ωB97X-V run on gas-phase WH₃(O)Cl···AlH₃ adduct formed prior to ligand exchange to WH₄(O) and AlH₂Cl, spin-zero state finished: W-Cl distance (bond that the reaction breaks) = 2.27 Å, W-Cl Mayer bond order (bond that the reaction breaks) = 1.16, Al-H distance (bond that the reaction breaks) = 1.75 Å, Al-H Mayer bond order (bond that the reaction breaks) = 0.51, W-H distance (bond that the reaction forms) = 1.97 Å, W-H Mayer bond order (bond that the reaction forms) = 0.39
ωB97X-D3(BJ) run on vapor-phase ligand metathesis of WOCl₄ with In(CH₃)₃ giving WO(CH₃)Cl₃ and In(CH₃)₂Cl finished: W-Cl distance (reacting bond in the first reactant) = 2.28 Å, W-Cl Mayer bond order (reacting bond in the first reactant) = 1.10, Hirshfeld charge on the W in the first reactant = 0.69 e, In-C distance (reacting bond in the second reactant) = 2.15 Å, In-C Mayer bond order (reacting bond in the second reactant) = 1.03, Hirshfeld charge on the In in the second reactant = 0.60 e